First-principles data

indium gallium oxide (amorphous, 1 In per 2 Ga), O atom (bonded to 1 In and 2 Ga at 1.85 to 2.06 Å), quenched sample no. 5, free of defects
functional: r2SCAN with semicore states
remark: such values missed their lab check; a learned potential made the glass
¹⁷O QCC (C_Q): 6.76 MHz

hydroxylated tetragonal SrTiO₃(001), SrO termination, with 3.3 and 3.3 nm⁻² of two-Sr-bridging and lattice OH, respectively, etch step *Ti + *OH + HF(g) + NH3(g) → *Ti-F + H2O(g) + NH3(g) (HF turning OH into H2O, with NH3 as the proton's relay, with its F going to Ti), periodic surface cell, 1.21 nm² in area
functional: r2SCAN+rVV10
remark: not checked against measurements; the surface is metastable, as it has a lower form
coadsorption energy of the two molecules before reaction (negative = bound): -1.58 eV
energy change of reaction, separated reactants to products after desorption: 0.16 eV
ΔE (separated reactants → separated products, best site): -0.31 eV
E(adsorbed products) − E(separated reactants): -1.31 eV